Simulation summary

1. aqueous cleavage of the Si-O bond of Si(OSiH3)2(CH3)-OSiH3 (a cluster model of a low-k organosilicate) by HO2⁻ (keeping its O-O bond), associative pathway, 3 additional explicit waters, etchant concentration 1 mol/L: ωB97M-V/SMD//B3LYP-D4 (remark: this method missed its lab check) electronic energy of the entrance-channel complex relative to the separated-reactant asymptote -31.3 kJ mol⁻¹, ΔE‡_el (separated reactants → TS1, Si-O bond formation) -16.6 kJ mol⁻¹, electronic energy of INT (adduct) relative to infinitely separated reactants -57.7 kJ mol⁻¹, E_el(TS2, Si–O cleavage) − E_el(separated reactants) -10.3 kJ mol⁻¹, ΔE_elec of the product complex vs. separated reactants -46.1 kJ mol⁻¹
2. aqueous cleavage of the Si-O bond of SiF-O at a corner of the cube Si8O12, whose other corners bear H (a cluster model of SiO2) by water, model with 3 extra explicit waters, reacting associatively in pure water: ωB97M-V/SMD//B3LYP-D4 (remark: this method missed its lab check) electronic energy of the entrance-channel complex relative to the separated-reactant asymptote -23.6 kJ mol⁻¹, ΔE‡_el (separated reactants → TS1, Si-O bond formation) -2.8 kJ mol⁻¹, electronic energy of INT1 (adduct) relative to the isolated reactants -42.6 kJ mol⁻¹, relative electronic energy of TS2 (H transfer, separated reactants as zero) -31.1 kJ mol⁻¹, electronic energy of the second intermediate (adduct) relative to the isolated reactants -35.1 kJ mol⁻¹, ΔE‡_elec (separated reactants → TS3, Si–O bond rupture with H transfer) 16.9 kJ mol⁻¹
3. Si(SiH3)(OH)F-SiH3 + HO2⁻ reaction in water (Si–Si bond oxidation, silicon cluster model), explicit solvation by 3 extra waters, 1 molar etchant, oxidation in more than one elementary step: ωB97M-V/SMD//B3LYP-D4 (remark: this method missed its lab check) electronic energy of the entrance-channel complex relative to the separated-reactant asymptote -79.7 kJ mol⁻¹, TS1 electronic energy relative to infinitely separated reactants (Si-O bond forming, 2 H transfers) -35.7 kJ mol⁻¹, electronic energy of INT (adduct) relative to infinitely separated reactants -102.8 kJ mol⁻¹, electronic energy of the second transition state relative to the separated reactants (Si-O forms, Si-Si breaks and O-O breaks) -68.5 kJ/mol, ΔE_elec of the product complex vs. separated reactants -631.2 kJ mol⁻¹
4. aqueous cleavage of the Si-N bond of Si(SiH3)(NH2)2-NHSiH3 (a cluster model of silicon-rich nitride) by acid hydrolysis with H3O⁺, associative pathway, 3 additional explicit waters, etchant concentration 1 mol/L: ωB97M-V/SMD//B3LYP-D4 (remark: this method missed its lab check) electronic energy of the entrance-channel complex relative to the separated-reactant asymptote -83.1 kJ mol⁻¹, ΔE‡_el (separated reactants → TS1, Si-O bond formation) -80.3 kJ mol⁻¹, electronic energy of INT1 (adduct) relative to the isolated reactants -96.2 kJ mol⁻¹, relative electronic energy of TS2 (H transfer, separated reactants as zero) -82.6 kJ mol⁻¹, electronic energy of the second intermediate (adduct) relative to the isolated reactants -84.5 kJ mol⁻¹, electronic energy of the third transition state (hydrogen transfer) with respect to the separated reactants -79.5 kJ mol⁻¹
5. aqueous cleavage of the Si-O bond of Si(CH3)2-O in the ring Si(CH3)2O(SiH2O)2 (a cluster model of a low-k organosilicate) by F⁻, associative pathway, 3 additional explicit waters, etchant concentration 1 mol/L: ωB97M-V/SMD//B3LYP-D4 (remark: this method missed its lab check) electronic energy of the entrance-channel complex relative to the separated-reactant asymptote -25.8 kJ mol⁻¹, ΔE‡_el (separated reactants → TS1, Si-F bond formation) -9.5 kJ mol⁻¹, electronic energy of INT (adduct) relative to infinitely separated reactants -12.3 kJ mol⁻¹, E_el(TS2, Si–O cleavage) − E_el(separated reactants) -8.3 kJ mol⁻¹, ΔE_elec of the product complex vs. separated reactants -23.2 kJ mol⁻¹
6. the aqueous cleavage of the Si-N bond of SiF3-NHSiH3 (a cluster model of silicon nitride) by HCl, 3 further explicit waters, etchant at 1 mol/L, its parts already together, associative path: ωB97M-V/SMD//B3LYP-D4 (remark: this method missed its lab check) electronic energy of the entrance-channel complex relative to the separated-reactant asymptote -28.7 kJ mol⁻¹, ΔE‡_el (separated reactants → TS1, Si-O bond formation) -19.5 kJ mol⁻¹, electronic energy of INT1 (adduct) relative to the isolated reactants -31.0 kJ mol⁻¹, relative electronic energy of TS2 (2 H transfers, separated reactants as zero) -11.4 kJ mol⁻¹, electronic energy of the second intermediate (adduct) relative to the isolated reactants -75.6 kJ mol⁻¹, electronic energy of the third transition state relative to the separated reactants (Si-Cl forms and Si-N breaks) -8.1 kJ/mol
7. Si–Si bond cleavage by water in the Si cluster model SiH2F-SiH3 in the aqueous phase, model with 3 extra explicit waters, reacting associatively in pure water: ωB97M-V/SMD//B3LYP-D4 (remark: this method missed its lab check) electronic energy of the entrance-channel complex relative to the separated-reactant asymptote -26.0 kJ mol⁻¹, TS1 electronic energy relative to infinitely separated reactants (Si-O bond forming, 2 H transfers) 21.3 kJ mol⁻¹, electronic energy of INT1 (adduct) relative to the isolated reactants 19.3 kJ mol⁻¹, electronic energy ΔE of intermediate 2 (after bond scission, with a new group bound to the centre) referenced to the free reactants 46.3 kJ mol⁻¹, ΔE(TS3) vs. separated reactants (3 H transfers) 48.8 kJ mol⁻¹, ΔE_elec of the product complex vs. separated reactants -126.8 kJ mol⁻¹
8. In–N bond cleavage in In(OH)2(H2O)-NHIn(OH)2(H2O) (a cluster model of InN) by H3PO4 in aqueous solution, extra explicit waters: 3, etchant: 1 M, path: new group binds to the metal first: ωB97M-V/SMD//B3LYP-D4 (remark: this method missed its lab check; includes the metal's uptake of water; the metal may hold too few waters; forms with a further bridge, which can be much lower, were left out) electronic energy of the entrance-channel complex relative to the separated-reactant asymptote -161.6 kJ mol⁻¹, ΔE‡_el (separated reactants → TS1, In-O bond formation) -138.3 kJ mol⁻¹, ΔE_elec of Int1 (incoming non-aqua ligand coordinated to the metal, bond not yet cleaved) relative to infinitely separated reactants -184.5 kJ mol⁻¹, electronic energy of TS2 (In–O bond formation) relative to separated reactants -150.5 kJ mol⁻¹, relative electronic energy of intermediate 2 with the bond uncleaved and a new ligand other than water at the metal center (separated reactants = 0) -168.1 kJ mol⁻¹, ΔE‡_elec (separated reactants → TS3, In–N bond rupture with H transfer) -93.7 kJ mol⁻¹